Calculations on the band of the O-H stretch of hydrogen-bonded OH bonded to Si (one mode per cell) at the reacting site before the step O-HfCl3* + HCOOH → O-HfCl2(O2CH)* + HCl (earlier: HfCl4 binds at O-H and loses Cl as HCl) on hydroxylated (101) face of α-cristobalite SiO2 with 4.9 OH nm⁻² present as single silanols (1.6 nm² cell) with DFT (PBEsol) yield a mean length of the stretching bonds of 0.985 Å.